Simulation summary

Q: What does r²SCAN+DMFT at 600 K with a fixed double counting give for FeCoB$_2$ (iron cobalt boride) (#11) (remark: with mostly assumed scattering)?
A: The paramagnetic-state electron thermal conductivity at 600 K from dynamical mean-field theory is 10.5 W/mK.

Q: What does r2SCAN give for Ag$_2$HgGeSeS$_3$ (#31)?
A: The mass density is 5.78 g/cc, the energy above the convex hull of competing phases is 10 meV/atom and the crystal binding energy relative to isolated atoms is 2.95 eV/atom.

Q: What does r²SCAN+U with independent particles and r²SCAN+U's gap, at 589 nm give for VO (vanadium oxide) (#59)?
A: The birefringence at 589 nm (if below the direct band gap) is 0.148 and the refractive index n at 589 nm (below the direct band gap) is 2.56.

Q: What does r²SCAN+rVV10 give for Sc$_3$SiTe$_2$ (#12)?
A: The mass density is 4.89 g/cc, the energy above the convex hull of competing phases is 2 meV/atom, the crystal binding energy relative to isolated atoms is 4.96 eV/atom and the density of states at the Fermi level is 0.42 per eV per atom.

Q: What does r2SCAN give for the (001) facet of MgCdZn$_2$S$_4$ (magnesium cadmium zinc sulfide) (#121)?
A: The specific surface energy is 0.7 J/m^2.

Task: estimate the r²SCAN+rVV10 result for tetragonal Al2BiSe4 (P4/nnc).
Answer: enthalpy of formation -0.9 eV/atom

Task: estimate the r2SCAN result for the Sm$_2$Si$_2$O$_7$(10$\bar{1}$) surface (#14).
Answer: specific surface energy 0.8 J/m^2

Task: estimate the TASK result for ThTiO$_4$ (thorium titanium oxide) (#141).
Answer: calculated offset of the lowest direct gap above the band gap from the TASK meta-GGA 0.22 eV